Simulation summary

formula; system; theory; remark; highest overall climb for the wall to pass the defect (easier direction) [eV]; highest overall climb for the wall to pass the defect (harder direction) [eV]
O vacancy at the 180° domain wall on (010) in polar orthorhombic (Pca2₁) HfO2; with the tetragonal pattern kept and the polar layers in register, at -2% biaxial strain across the polar axis, charge +2, defect at (0.25, 0.75, 0.25) of the non-polar parent's cell, 3-fold O site, one defect per 52 Å² of wall, wall moving with oxygen staying in its cation tetrahedron; HSE06 on r2SCAN+rVV10 geometries; "not checked against measurements; the periodic cell distorts the wall's potential step; the wall slides freely from some places; uncorrected for its images' field, which can attract the wall"; 0.852; 0.893
Al-doped 180° (010) domain wall (Al on the Hf site) in the polar orthorhombic Pca2_1 phase of HfO2; tetragonal pattern maintained, polar layers aligned, -2% biaxial strain orthogonal to the polar axis, defect charge q = -1, located at (0, 0, 0) of the non-polar parent cell, one defect per 52 Å² of wall, oxygen staying within its cation tetrahedron as the wall moves; HSE06 on r2SCAN+rVV10 geometries; "not checked against measurements; the wall slides freely from some places; a well on the path isn't counted; uncorrected for its images' field, which can attract the wall"; 0.403; 0.403
Gd-doped 180° (110) domain wall (Gd on the Hf site) in the polar orthorhombic Pca2_1 phase of HfO2; tetragonal sense reversed at the wall, polar layers in step, q = -1, defect at (0, 0, 0) of the non-polar parent cell, 73 Å²/defect of wall, moving wall with O passing the cation plane; r2SCAN+rVV10; "not checked against measurements; depends on the cell's width; uncorrected for its images' field, which can attract the wall"; 0.324; 0.382